Computed values

| Formula | System | Theory | Remark | Binding energy (positive if bound) relative to interstitial H 6.2 Å into the orthorhombic Hf0.5Zr0.5O2 (Fermi level at the VBM of orthorhombic Hf0.5Zr0.5O2) [eV] | Binding energy (positive if bound) relative to interstitial H 6.2 Å into the orthorhombic Hf0.5Zr0.5O2 (Fermi level at mid-gap of orthorhombic Hf0.5Zr0.5O2) [eV] |
|---|---|---|---|---|---|
| oxygen-vacancy–hydrogen complex near the interface of o-Hf₀.₅Zr₀.₅O₂(100) grown on a-SiO₂ | in orthorhombic Hf₀.₅Zr₀.₅O₂, 1.8 Å from interface 2 | HSE06 | one site in one model; the passivant doesn't stay bonded at the defect; its depth differs with its charge; not checked against measurements | 0.90 | 0.90 |